First-principles data

Q: What does r²SCAN give for the (100) face of SnCdAg₂Se₂S₂ [C2]?
A: The surface energy is 0.24 J/m2.

Q: What does r²SCAN give for NiTmGe₂ [Cmcm]?
A: The formation energy is -0.70 eV/atom.

Task: estimate the DD-r2SCANH with spin-orbit coupling result for Nb₂TiBi₂PbSrO₁₂ [I4mm].
Answer: theoretical band gap 2.73 eV

Task: estimate the r2SCAN, at 300 K with vibrations result for Mg₄Bi₂O₉ [P3̄c1].
Answer: volume at 300 K with vibrations by r2SCAN 11.63 Å³ per atom

Task: estimate the the study of a defect (r2SCAN+rVV10, against HSE06's band edges) result for the H interstitial in HgBiCsSe₃ [Cmcm].
Answer: defect's formation energy in mid-gap, under the growth that favours it 1.05 eV

Q: What does r²SCAN give for InAu₅Cu₂ [P4/mmm]?
A: The volume is 16.4 Å³/atom.

Task: estimate the r²SCAN result for the (101) face of ZnPt₂Ba₃ [Pnma].
Answer: surface energy 0.39 J/m2

Task: estimate the r²SCAN result for the (101) face of In₂Co₃O₈ [C2/m].
Answer: work function 5.40 eV